According to r²SCAN, Hg$_{3}$V$_{2}$O$_{6}$ (P$\bar{1}$, no. 2) has a high-frequency dielectric constant ε$_{∞}$ (r2SCAN) of 8.29.
According to r²SCAN, Zn$_{3}$BeSe$_{4}$ (P$\bar{4}$3m, no. 215) has a high-frequency dielectric constant ε$_{∞}$ (r2SCAN) of 6.16.
According to r²SCAN, Cs2In2O3 (Pnc2) has a high-frequency dielectric constant ε$_{∞}$ (r2SCAN) of 4.61.
According to r²SCAN, HfOS (P4/nmm) has a high-frequency dielectric constant ε$_{∞}$ (r2SCAN) of 8.34.